isolated neutral H–C diatomic system, lowest electronic state obtained, classical binary collision, repulsive part of the potential only, energy in the centre-of-mass frame by scalar-relativistic MP2 (remark: not checked against measurements) → momentum-transfer cross section at 100 eV 0.375 Å², momentum-transfer cross section at 300 eV 0.128 Å², momentum-transfer cross section at 1000 eV 0.0279 Å²
an isolated pair of neutral H and Cu atoms, lowest electronic state found, classical scattering by the repulsive part of the potential, by centre-of-mass energy by scalar-relativistic ωB97M-V (remark: not checked against measurements) → momentum-transfer cross section at 100 eV 0.712 Å², momentum-transfer cross section at 300 eV 0.340 Å², momentum-transfer cross section at 1000 eV 0.125 Å², momentum-transfer cross section at 3000 eV 0.0379 Å²
isolated neutral Ni–Zr diatomic system, lowest electronic state obtained, classical binary collision, repulsive part of the potential only, energy in the centre-of-mass frame by scalar-relativistic MP2 (remark: not checked against measurements; less sure, as one determinant describes the pair poorly; far from CCSD(T), as second order isn't enough) → momentum-transfer cross section at 100 eV 3.63 Å², momentum-transfer cross section at 300 eV 2.36 Å², momentum-transfer cross section at 1000 eV 1.36 Å², momentum-transfer cross section at 3000 eV 0.723 Å²
isolated neutral Si–Ag diatomic system, lowest electronic state obtained, classical binary collision, repulsive part of the potential only, energy in the centre-of-mass frame by scalar-relativistic CCSD(T) (remark: not checked against measurements; less sure, as one determinant describes the pair poorly) → momentum-transfer cross section at 300 eV 2.30 Å², momentum-transfer cross section at 1000 eV 1.17 Å², momentum-transfer cross section at 3000 eV 0.560 Å²
an isolated pair of neutral Ne and V atoms, lowest electronic state found, classical scattering by the repulsive part of the potential, by centre-of-mass energy by scalar-relativistic LDA (remark: not checked against measurements) → momentum-transfer cross section at 100 eV 2.52 Å², momentum-transfer cross section at 300 eV 1.35 Å², momentum-transfer cross section at 1000 eV 0.651 Å², momentum-transfer cross section at 3000 eV 0.282 Å²
isolated neutral B–Ag diatomic system, lowest electronic state obtained, classical binary collision, repulsive part of the potential only, energy in the centre-of-mass frame by scalar-relativistic r2SCAN (remark: not checked against measurements) → momentum-transfer cross section at 100 eV 2.35 Å², momentum-transfer cross section at 300 eV 1.39 Å², momentum-transfer cross section at 1000 eV 0.643 Å², momentum-transfer cross section at 3000 eV 0.277 Å²
isolated neutral Ti–Nb diatomic system, lowest electronic state obtained, classical binary collision, repulsive part of the potential only, energy in the centre-of-mass frame by scalar-relativistic r2SCAN (remark: not checked against measurements) → momentum-transfer cross section at 100 eV 3.73 Å², momentum-transfer cross section at 300 eV 2.39 Å², momentum-transfer cross section at 1000 eV 1.32 Å², momentum-transfer cross section at 3000 eV 0.656 Å²
isolated neutral Si–K diatomic system, lowest electronic state obtained, classical binary collision, repulsive part of the potential only, energy in the centre-of-mass frame by scalar-relativistic Hartree-Fock (remark: not checked against measurements) → momentum-transfer cross section at 100 eV 3.48 Å², momentum-transfer cross section at 300 eV 1.85 Å², momentum-transfer cross section at 1000 eV 0.785 Å², momentum-transfer cross section at 3000 eV 0.335 Å²
an isolated pair of neutral Ca and Hf atoms, lowest electronic state found, classical scattering by the repulsive part of the potential, by centre-of-mass energy by scalar-relativistic ωB97M-V (remark: not checked against measurements) → momentum-transfer cross section at 100 eV 4.29 Å², momentum-transfer cross section at 300 eV 2.63 Å², momentum-transfer cross section at 1000 eV 1.43 Å², momentum-transfer cross section at 3000 eV 0.746 Å²
an isolated pair of neutral Cl and Ba atoms, lowest electronic state found, classical scattering by the repulsive part of the potential, by centre-of-mass energy by scalar-relativistic Hartree-Fock (remark: not checked against measurements) → momentum-transfer cross section at 100 eV 5.08 Å², momentum-transfer cross section at 300 eV 2.96 Å², momentum-transfer cross section at 1000 eV 1.42 Å², momentum-transfer cross section at 3000 eV 0.684 Å²
isolated neutral H–Nb diatomic system, lowest electronic state obtained, classical binary collision, repulsive part of the potential only, energy in the centre-of-mass frame by scalar-relativistic MP2 (remark: not checked against measurements) → momentum-transfer cross section at 100 eV 1.10 Å², momentum-transfer cross section at 300 eV 0.507 Å², momentum-transfer cross section at 1000 eV 0.168 Å², momentum-transfer cross section at 3000 eV 0.0531 Å²
isolated neutral Ne–As diatomic system, lowest electronic state obtained, classical binary collision, repulsive part of the potential only, energy in the centre-of-mass frame by scalar-relativistic r2SCAN (remark: not checked against measurements) → momentum-transfer cross section at 100 eV 2.74 Å², momentum-transfer cross section at 300 eV 1.65 Å², momentum-transfer cross section at 1000 eV 0.788 Å², momentum-transfer cross section at 3000 eV 0.356 Å²